Computed values

We ran PBEsol+DMFT on Pt$_{2}$Rh (#139) and found that its largest lasting moment of a d shell in the paramagnet is 0.259 μB, its largest instantaneous moment of a d shell is 1.302 μB and its mass enhancement of the quasiparticles is 1.140.

When ordered Mg$_{0.5}$Zn$_{0.5}$La$_{2}$N$_{2}$ (#65) is calculated with HSE, the transverse speed of sound in a polycrystal is 3.171 km/s and the elastic Debye temperature is 394.9 K.